With r2SCAN meta-GGA, we obtain for CaMn₃N₃ [P2₁/m, no. 11] a 3d orbital population per Mn atom (occupied states) of 5.3, an occupied Mn 3d band center relative to the Fermi level of -3.29 eV, a 2p orbital population per N atom (occupied states) of 4.4 and an occupied N 2p band center relative to the Fermi level of -4.52 eV.